First-principles data

NiPd2AuAl4 in R-3m, #166; r²SCAN; electric field gradient Vzz at Au 2.49 ×10²¹ V/m²; EFG asymmetry parameter η at the Au site 0.00; magnitude of the Au quadrupole coupling constant 33.0 MHz; highest pure quadrupole resonance frequency of gold 16.5 MHz
Mg11Au4In9 in Cmmm; r²SCAN; electric field gradient Vzz at Au 9.22 ×10²¹ V/m²; EFG asymmetry parameter η at the Au site 0.41; magnitude of the Au quadrupole coupling constant 122 MHz; highest pure quadrupole resonance frequency of gold 62.6 MHz
Mo2OsB2 in Pnnm, #58; r²SCAN; electric field gradient Vzz at Os 17.5 ×10²¹ V/m²; EFG asymmetry parameter η at the Os site 0.66; magnitude of the Os quadrupole coupling constant 364 MHz; highest pure quadrupole resonance frequency of osmium 195 MHz
Sc4Pt2AgGa in R-3m, #166; r²SCAN; electric field gradient Vzz at Pt -0.51 ×10²¹ V/m²; EFG asymmetry parameter η at the Pt site 0.00
Y2Pt4AuSi3 in P-4m2, #115; r²SCAN; electric field gradient Vzz at Au -7.71 ×10²¹ V/m²; EFG asymmetry parameter η at the Au site 0.00; magnitude of the Au quadrupole coupling constant 102 MHz; highest pure quadrupole resonance frequency of gold 51.0 MHz
Tl2CuAuCl6 in I4/mmm, #139; r2SCAN+rVV10; electric field gradient Vzz at Au -1.92 ×10²¹ V/m²; EFG asymmetry parameter η at the Au site 0.00; magnitude of the Au quadrupole coupling constant 25.4 MHz; highest pure quadrupole resonance frequency of gold 12.7 MHz
LaPtCuAl2 in P4/nmm, #129; r²SCAN; electric field gradient Vzz at Pt 1.95 ×10²¹ V/m²; EFG asymmetry parameter η at the Pt site 0.00
Ba2Sr3Au2 in C2/m, #12; r²SCAN; electric field gradient Vzz at Ba -5.96 ×10²¹ V/m²; EFG asymmetry parameter η at the Ba site 0.89; magnitude of the Ba quadrupole coupling constant 34.0 MHz; highest pure quadrupole resonance frequency of barium 19.1 MHz; electric field gradient Vzz at Au 9.42 ×10²¹ V/m²; EFG asymmetry parameter η at the Au site 0.62
SrMg9Ir2 in I41/amd, #141; r²SCAN; electric field gradient Vzz at Ir -6.57 ×10²¹ V/m²; EFG asymmetry parameter η at the Ir site 0.72
InIrCl6 in C2, #5; r2SCAN+rVV10; electric field gradient Vzz at Ir -1.03 ×10²¹ V/m²; EFG asymmetry parameter η at the Ir site 0.27
Ba3Au in Pnma, #62; r²SCAN; electric field gradient Vzz at Au 20.1 ×10²¹ V/m²; EFG asymmetry parameter η at the Au site 0.20; magnitude of the Au quadrupole coupling constant 265 MHz; highest pure quadrupole resonance frequency of gold 133 MHz
FeIr2Cu in C2/m, #12; r²SCAN; electric field gradient Vzz at Ir 4.67 ×10²¹ V/m²; EFG asymmetry parameter η at the Ir site 0.52; magnitude of the Ir quadrupole coupling constant 92.1 MHz; highest pure quadrupole resonance frequency of iridium 48.0 MHz
La4Ir2Sn in Cmcm, #63; r²SCAN; electric field gradient Vzz at Ir 22.8 ×10²¹ V/m²; EFG asymmetry parameter η at the Ir site 0.11; magnitude of the Ir quadrupole coupling constant 449 MHz; highest pure quadrupole resonance frequency of iridium 225 MHz
VMoRuPt in Pmmm, #47; r²SCAN; electric field gradient Vzz at Pt -5.43 ×10²¹ V/m²; EFG asymmetry parameter η at the Pt site 0.33
La6RhAu2 in P21/c, #14; r²SCAN; electric field gradient Vzz at Rh 4.83 ×10²¹ V/m²; EFG asymmetry parameter η at the Rh site 0.80; electric field gradient Vzz at Au 14.7 ×10²¹ V/m²; EFG asymmetry parameter η at the Au site 0.92; magnitude of the Au quadrupole coupling constant 195 MHz; highest pure quadrupole resonance frequency of gold 110 MHz
Ba2IrO3 in Immm; r²SCAN; electric field gradient Vzz at Ir -13.3 ×10²¹ V/m²; EFG asymmetry parameter η at the Ir site 0.24
Pd8AuP2 in C2/m, #12; r²SCAN; electric field gradient Vzz at Au -2.06 ×10²¹ V/m²; EFG asymmetry parameter η at the Au site 0.34; magnitude of the Au quadrupole coupling constant 27.3 MHz; highest pure quadrupole resonance frequency of gold 13.9 MHz
Mo2Ir2PtB5 in Imm2, #44; r²SCAN; electric field gradient Vzz at Ir 12.9 ×10²¹ V/m²; EFG asymmetry parameter η at the Ir site 0.78
La2IrCu in P4/mmm, #123; r²SCAN; electric field gradient Vzz at Ir -2.20 ×10²¹ V/m²; EFG asymmetry parameter η at the Ir site 0.00
CrNi8Ir2 in C2/m; r²SCAN; electric field gradient Vzz at Ir -1.64 ×10²¹ V/m²; EFG asymmetry parameter η at the Ir site 0.26
Sr3Hg2 in P4/mbm, #127; r²SCAN; electric field gradient Vzz at Hg 8.01 ×10²¹ V/m²; EFG asymmetry parameter η at the Hg site 0.80; magnitude of the Hg quadrupole coupling constant 75.0 MHz; highest pure quadrupole resonance frequency of mercury 41.3 MHz
Sc3HfIr12 in P4/mmm, #123; r²SCAN; electric field gradient Vzz at Hf -0.88 ×10²¹ V/m²; magnitude of the Hf quadrupole coupling constant 71.9 MHz; highest pure quadrupole resonance frequency of hafnium 15.4 MHz
Y3Au2Al7 in R-3m, #166; r²SCAN; electric field gradient Vzz at Au -13.2 ×10²¹ V/m²; EFG asymmetry parameter η at the Au site 0.00; magnitude of the Au quadrupole coupling constant 175 MHz; highest pure quadrupole resonance frequency of gold 87.6 MHz
NiPd8Cu2 in C2/m, #12; r²SCAN; electric field gradient Vzz at Ni -2.41 ×10²¹ V/m²; EFG asymmetry parameter η at the Ni site 0.98; magnitude of the Ni quadrupole coupling constant 9.45 MHz; highest pure quadrupole resonance frequency of nickel 5.42 MHz; electric field gradient Vzz at Cu 0.66 ×10²¹ V/m²; EFG asymmetry parameter η at the Cu site 0.61